Calculated properties

Pt on Ga's site in zinc-blende GaAs [F-43m] (charge +1, spin 1, about Cs symmetry, nucleus: As with 4 Ga at 2.45 to 2.46 Å, 6.2 Å from the atom with the most spin, mean of 2 alike, the lower in isotropic coupling's size of 2 such) was studied in r²SCAN on HSE06 geometries (remark: the ground state is unsure; sensitive to the k-mesh), where its C$_{Q}$(⁷⁵As) equals 9.08 MHz and its integrated spin magnetization in the atom's Voronoi volume equals 0.037 electrons.
As on the N site complexed with Ca on the Ga site in wurtzite GaN [P6$_{3}$mc] (charge 0, spin 1/2, about C3v symmetry, nucleus: As with 3 Ga at 2.28 Å and 1 Ca at 2.63 Å, part of the defect and with the most spin) was studied in DFT-HSE06, where its C$_{Q}$(⁷⁵As) equals 239 MHz, its nuclear quadrupole coupling asymmetry η equals 0.00, its integrated spin magnetization in the atom's Voronoi volume equals 0.606 electrons, its atomic s spin population ρ$_{s}$ (PAW sphere) equals 0.006 electrons, its spin-up minus spin-down p occupation in the atom's PAW sphere equals 0.345 electrons and its integrated d spin density inside the atomic PAW sphere equals 0.001 electrons.